TaAgTe$_{3}$ (space group Cmcm)
functional: DFT (r2SCAN)
mass density: 8.503 g cm⁻³
mean nearest-neighbour distance: 2.811 Å
a: 3.792 Å
lattice parameter b: 15.56 Å
lattice constant c: 8.891 Å
average distance from the Te site to its first coordination shell: 3.178 Å

Al$_{4}$CuCo$_{3}$ (space group P4/mmm)
functional: WC
mean density of states in a window of roughly ±0.2 eV centred on E$_{F}$: 0.387 states/eV per atom